Calculated properties

A (100) slab of Mn<sub>2</sub>CaNP (thickness ≈ 7 Å, indices referred to the ordered cell) was studied in HSE12s, where its largest local magnetic moment (spin contribution) equals 3.218 Bohr magnetons.
Within r²SCAN+rVV10, MnTl<sub>2</sub>GeCl<sub>6</sub> (R-3, #148) (remark: not the ground state) is found to have a largest local magnetic moment (spin contribution) of 4.521 Bohr magnetons.